Computed values

Within r2SCAN, cubic InCuRhSc (F-43m, cubic) is found to have a mean Bader basin volume V_Bader of Sc of 10.4 Å^3, a mean Bader basin volume V_Bader of Rh of 21.6 Å^3, a mean Bader basin volume V_Bader of Cu of 15.7 Å^3 and a mean Bader basin volume V_Bader of In of 17.9 Å^3.
Within r2SCAN, tetragonal Ni4Fe3V (I4/mmm, tetragonal) is found to have a shear modulus of 97.0 GPa, an elastic modulus of 249 GPa, a ν of 0.28, a theoretical density of 8.34 g/cm^3, a bulk modulus B of 192 GPa and a universal anisotropy of 1.6.
Within r2SCAN, hexagonal In3AuPtSc3 (P-6, hexagonal) is found to have an absolute value of the nuclear quadrupole coupling constant of indium of 170 MHz and a highest nuclear quadrupole resonance frequency of indium of 28.2 MHz.
Within r²SCAN+U, triclinic Sr2NiSe3O9 (P-1, triclinic) is found to have an elastic modulus c11 of 75.5 GPa, an elastic modulus c12 of 30.8 GPa, an elastic modulus c13 of 43.3 GPa, an elastic modulus c22 of 72.4 GPa, an elastic modulus c23 of 33.4 GPa and an elastic modulus c33 of 81.5 GPa.
cubic RhTl2NaCl6 (Fm-3m, cubic) was studied in r²SCAN+rVV10, where its formation enthalpy equals -1.29 eV per atom.
tetragonal Tm3Sb (P42/n, tetragonal) was studied in r²SCAN+rVV10, where its width of the energy range where the principal components of Re ε differ in sign equals 0.00 eV and its absorptive part ε_2 of the interband dielectric function averaged from 800 to 2500 nm equals 30.
Within r2SCAN, hexagonal GaAg2Mg3Y3 (P-62m, hexagonal) is found to have a Re ε_r at 633 nm wavelength of -7.3 and an absorptive part ε_2 of the complex permittivity for 633 nm light of 20.
Within r2SCAN, monoclinic Ba3La2C5O15F2 (C2/m, monoclinic) is found to have an elastic modulus c44 of 35.3 GPa, an elastic modulus c55 of 25.6 GPa, an elastic modulus c66 of 31.1 GPa, an elastic modulus c15 of 0.9 GPa, an elastic modulus c25 of 9.6 GPa and an elastic modulus c35 of 1.9 GPa.
rhombohedral TiScAs2 (R-3m, rhombohedral) was studied in r2SCAN, where its Re ε_r at 633 nm wavelength equals 6.4 and its absorptive part ε_2 of the complex permittivity for 633 nm light equals 13.
tetragonal RhNiCo2 (I-4m2, tetragonal) was studied in r2SCAN, where its first-neighbor distance r(Co–Co) equals 2.54 Å, its minimum cobalt–nickel bond distance d_min equals 2.54 Å and its minimum cobalt–rhodium bond distance d_min equals 2.54 Å.
monoclinic Ga3Pt2Mg2 (C2/m, monoclinic) was studied in r2SCAN, where its absorption cross section per unit volume of a small sphere in water from 400 to 700 nm equals 17 μm²/μm³ and its absorption cross section per unit volume of a small sphere in water from 700 to 1350 nm equals 5.4 μm²/μm³.
tetragonal AlPtIrMn (I-4m2, tetragonal) was studied in r2SCAN, where its DOS at E_F with SOC equals 0.20 per eV per atom and its cohesive energy with SOC equals 5.39 eV per atom.
Within r2SCAN, Tm3Co2Ge4 (C2/m) is found to have a formation enthalpy of -0.72 eV per atom.
Li2BaV2O7 (R32) was studied in r²SCAN shifted to the HSE06 gap, where its absorption threshold for vertical transitions at α = 1 μm⁻¹ equals 5.13 eV, its calculated E_onset − E_g equals 0.02 eV, its absorption threshold for vertical transitions at α = 10 μm⁻¹ equals 5.20 eV, its 589 nm absorption coefficient due to k-conserving transitions equals 0.00 per μm and its limiting efficiency of a 0.5-micrometre-thick solar cell based on the direct absorption spectrum equals 0.0 %.
Within r2SCAN, Nb2VZn (P4/mmm) is found to have a CIE L* of 80, a CIE 1976 a* coordinate of 2, a yellowness (b*) of 1 and a C*_ab of 2.
Within r2SCAN, orthorhombic GaAu3Ca4 (Pmm2, orthorhombic) is found to have an elastic modulus c11 of 53.3 GPa, an elastic modulus c12 of 44.1 GPa, an elastic modulus c13 of 31.6 GPa, an elastic modulus c22 of 72.0 GPa, an elastic modulus c23 of 46.9 GPa and an elastic modulus c33 of 76.8 GPa.
monoclinic Ba2Sb2Se5 (P21, monoclinic) was studied in r²SCAN+rVV10, where its m_e* equals 0.51 m_e.
MgMnIr2 (P4/mmm) was studied in r2SCAN, where its V/N equals 14.1 A^3/atom.
monoclinic PaCrO5 (C2, monoclinic) was studied in r2SCAN, where its formation enthalpy equals -2.73 eV per atom.
tetragonal NiK3O2 (P42/mnm, tetragonal) was studied in r2SCAN, where its absolute value of the nuclear quadrupole coupling constant of oxygen equals 2.51 MHz and its highest nuclear quadrupole resonance frequency of oxygen equals 0.739 MHz.
tetragonal Cu2SrO2 (I41/amd, tetragonal) was studied in r²SCAN shifted to the HSE06 gap, where its absorption threshold for vertical transitions at α = 1 μm⁻¹ equals 3.20 eV, its calculated E_onset − E_g equals 0.01 eV, its absorption threshold for vertical transitions at α = 10 μm⁻¹ equals 3.47 eV, its 589 nm absorption coefficient due to k-conserving transitions equals 0.00 per μm and its limiting efficiency of a 0.5-micrometre-thick solar cell based on the direct absorption spectrum equals 2.8 %.
Within r2SCAN, tetragonal GaTaZr (P4/nmm, tetragonal) is found to have an ε_2 at 3 eV excluding the intraband (Drude) term of 15 and an ε_2 at 5 eV excluding the intraband (Drude) term of 9.0.
Within r2SCAN, Ti4FeN2 (Cmcm) is found to have a V_zz(Fe) of 5.15 ×10²¹ V/m², an EFG asymmetry parameter η at the Fe site of 0.95, a V_zz(N) of -0.25 ×10²¹ V/m², an EFG asymmetry parameter η at the N site of 0.11, an absolute value of the nuclear quadrupole coupling constant of nitrogen of 0.121 MHz and a highest nuclear quadrupole resonance frequency of nitrogen of 0.094 MHz.
Sr2Pd4In3Sb (P-4m2) was studied in r2SCAN, where its DOS at E_F with SOC equals 0.37 per eV per atom.
orthorhombic Bi5Pd3Ca2 (Cmc21, orthorhombic) was studied in r²SCAN+rVV10, where its average Bader charge of Ca equals 1.40 e, its average Bader charge of Pd equals -0.72 e and its average Bader charge of Bi equals -0.12 e.
monoclinic Au2NiSc8 (C2/m, monoclinic) was studied in r2SCAN, where its net spin moment equals 0.18 μB per atom.
Within r²SCAN+rVV10, monoclinic C14H12ClCoN11 (P21, monoclinic) is found to have an electron occupation of the 1s subshell per hydrogen atom of 0.6, an occupied H 1s band centre relative to the VBM of -7.98 eV, an electron occupation of the 3p subshell per chlorine atom of 5.7 and an occupied Cl 3p band centre relative to the VBM of -1.83 eV.
tetragonal Ir3RuLa2Sb4 (P-4m2, tetragonal) was studied in r2SCAN, where its ħω_p (intraband, unscreened) equals 3.23 eV, its lowest principal unscreened plasma frequency equals 2.18 eV, its lowest plasmon energy equals 16.20 eV, its solar-weighted absorptance of an optically thick sample equals 51 %, its visible light transmittance of a 10 nm film equals 28 % and its width of the energy range where the principal components of Re ε differ in sign equals 0.00 eV.
tetragonal Rh4WMg3 (I4/mmm, tetragonal) was studied in r2SCAN, where its maximum ρλ over the transport axes equals 31.2 ×10⁻¹⁶ Ω m².
Within r²SCAN+rVV10, Cs2UTe4 (I4/mmm) is found to have an electron occupation of the 5p subshell per cesium atom of 6.0, a Cs 5p-band center vs. E_F (occupied states) of -8.50 eV, an electron occupation of the 6d subshell per uranium atom of 2.9, an electron occupation of the 5f subshell per uranium atom of 2.9, a U 5f-band center vs. E_F (occupied states) of -1.05 eV and an electron occupation of the 5s subshell per tellurium atom of 1.7.
Within r2SCAN, orthorhombic FrAsO2 (Pbcm, orthorhombic) is found to have a V_zz(Fr) of -16.0 ×10²¹ V/m², an EFG asymmetry parameter η at the Fr site of 0.32, a V_zz(As) of -32.0 ×10²¹ V/m², an EFG asymmetry parameter η at the As site of 0.23, an absolute value of the nuclear quadrupole coupling constant of arsenic of 241 MHz and a highest nuclear quadrupole resonance frequency of arsenic of 122 MHz.
Cu4AgBi (F-43m) was studied in r2SCAN, where its first-neighbor distance r(Cu–Cu) equals 2.50 Å, its minimum copper–silver bond distance d_min equals 2.95 Å and its minimum copper–bismuth bond distance d_min equals 2.95 Å.